Calculations on O interstitial near SiO₂ on both polar faces of GaN (5.1 Å into the GaN from interface 2, the N face, (000-1), of GaN against SiO2, bonded to 4 Ga at charge +2, bonded to 3 Ga at charge -2) with HSE06 (remark: one site in one model; includes a wider rearrangement of the stack; the defect moves or rebonds away from this site; this method missed its lab check) yield an ε(+2/+1) − E_VBM, GaN of 1.57 eV, an E_CBM(GaN) − ε(+2/+1) of 1.64 eV, an E(+2/+1) − E_V, with E_V of amorphous SiO₂ of 2.65 eV, an E_CBM(a-SiO₂) − ε(+2/+1) of 4.82 eV, an ε(+1/0) − E_VBM, GaN of 1.57 eV and an E_CBM(GaN) − ε(+1/0) of 1.64 eV.

With HSE06, we obtain for V_N defect in the interface region of Al₂O₃ on GaN(0001) (interface 1 (Al₂O₃ on Ga-polar GaN(0001)), 4.1 Å into the GaN) (remark: one site in one model; this method missed its lab check) an ε(+3/+1) − E_VBM, GaN of 0.49 eV, an ε(+1/0) − E_VBM, GaN of 2.95 eV and an ε(0/-1) − E_VBM, GaN of 3.02 eV.